Calculated properties

[r2SCAN meta-GGA] tetragonal Ta4Ir (I4/m): calculated band gap = 0.00 eV
[DFT (PBEsol)] monoclinic Ru2Ir3Co2(1 0 0) surface (C2/m), 8.7 Å thick film: calculated band gap = 0.00 eV
[WC] tetragonal sodium alanate (I41/a): calculated band gap = 4.52 eV
[M06] Al5GaP4As2 (Cm): calculated band gap = 2.85 eV
[TM] tetragonal Pt4PdCu4 (I4/mmm): calculated band gap = 0.00 eV
[HSE06 hybrid DFT] orthorhombic CN(0 1 0) surface (Pnnm), 10.6 Å thick film: calculated band gap = 0.00 eV
[HSE06 hybrid DFT] RhPd8 (I4/mmm), (100) surface, 8.2 Å film: calculated band gap = 0.00 eV
[r2SCAN meta-GGA] HfTi4N4 (I4/m), (001) surface, 8.4 Å film: calculated band gap = 0.00 eV
[HSE06 hybrid DFT] Sc2InS, (11-20) film, about 9 Å thick (on the ordered crystal's own axes), with Se for the outermost S: calculated band gap = 0.00 eV
[HSEsol] tetragonal NiAg2Al4(1 0 0) surface (I4mm), 7.1 Å thick film: calculated band gap = 0.00 eV
[PBE0] tetragonal Ba2TeH2 (I4/mmm): calculated band gap = 3.09 eV
[r2SCAN meta-GGA] trigonal nickel diselenide (P-3m1), 2D sheet, 1-layer slab: calculated band gap = 0.16 eV
[HSE06 hybrid DFT] Lu4SeS3 (Pm-3m): calculated band gap = 0.00 eV
[MS0] orthorhombic ordered Zr0.5Ti0.5Si2(1 0 0) surface (Pmma), 7.2 Å thick film: calculated band gap = 0.00 eV
[r2SCAN+SOC] Ag2CuIn4 (C2/m), (110) surface, 4.1 Å film: calculated band gap = 0.00 eV
[BEEF-vdW] CaPtGa2 (Cmcm), (001) surface, 6.9 Å film: calculated band gap = 0.00 eV